DFT results

N substituting for O neighboring F at an interstitial site in baddeleyite-type HfO2 was studied in HSE06 (remark: N_O–F_i(+2) can rearrange into a lower defect; the host may rearrange around N_O–F_i(+2); N_O–F_i can rearrange into a lower defect; the host may rearrange around F_i(0); F_i can rearrange into a lower defect), where its E_b (N_O^2+ + F_i^0 -> (N_O–F_i)^2+, positive = bound) equals 2.09 eV.

Cl substituting for O neighboring Zn substituting for Ga in β-Ga2O3 was studied in HSE06, where its E_b (Cl_O^+ + Zn_Ga^+ -> (Cl_O–Zn_Ga)^2+, positive = bound) equals 0.18 eV, its E_b (Cl_O^+ + Zn_Ga^0 -> (Cl_O–Zn_Ga)^+, positive = bound) equals 0.54 eV and its E_b (Cl_O^+ + Zn_Ga^- -> (Cl_O–Zn_Ga)^0, positive = bound) equals 0.99 eV.

Within HSE06, Hf substituting for Al neighboring N substituting for O in sapphire (Al2O3) is found to have an E_b (E_F at midgap, positive = bound) of 0.91 eV and an E_b (neutral pair from neutral constituents, positive = bound) of 4.75 eV.

Cl on O's site next to Y on Zr's site in monoclinic ZrO2 (P21/c) was studied in HSE06 (remark: the host may rearrange around Cl_O–Y_Zr(+2); the host may rearrange around Cl_O(+3)), where its E_b (Cl_O^3+ + Y_Zr^- -> (Cl_O–Y_Zr)^2+, positive = bound) equals 0.85 eV.

Mg substituting for Hf neighboring H at an interstitial site in monoclinic HfZrO4 (Pc, monoclinic) (ordered alloy) was studied in r2SCAN (remark: the host may rearrange around Mg_Hf–H_i(+2); a lower state of Mg_Hf–H_i(+2) may be missing; the host may rearrange around Mg_Hf(+1); a lower state of Mg_Hf(+1) may be missing), where its E_b (Mg_Hf^+ + H_i^+ -> (Mg_Hf–H_i)^2+, positive = bound) equals 0.56 eV.

Within r2SCAN, Hf substituting for Si neighboring Cu at an interstitial site in alpha-quartz SiO2 (P3_221, trigonal) (remark: the host may rearrange around Hf_Si–Cu_i(-1); the host may rearrange around Cu_i(-1)) is found to have an E_b (Hf_Si^0 + Cu_i^- -> (Hf_Si–Cu_i)^-, positive = bound) of 1.04 eV.

Ga substituting for Si neighboring Mg substituting for Si in 4H-SiC (P6_3mc, hexagonal) was studied in r2SCAN, where its E_b (Ga_Si^- + Mg_Si^+ -> (Ga_Si–Mg_Si)^0, positive = bound) equals 0.40 eV, its E_b (Ga_Si^- + Mg_Si^0 -> (Ga_Si–Mg_Si)^-, positive = bound) equals 0.05 eV, its E_b (Ga_Si^- + Mg_Si^- -> (Ga_Si–Mg_Si)^2-, positive = bound) equals -0.33 eV and its E_b (Ga_Si^- + Mg_Si^2- -> (Ga_Si–Mg_Si)^3-, positive = bound) equals -1.00 eV.

Cd substituting for Ga neighboring S substituting for N in hexagonal GaN was studied in r2SCAN, where its E_b (Cd_Ga^0 + S_N^+ -> (Cd_Ga–S_N)^+, positive = bound) equals 0.21 eV and its E_b (Cd_Ga^- + S_N^+ -> (Cd_Ga–S_N)^0, positive = bound) equals 0.56 eV.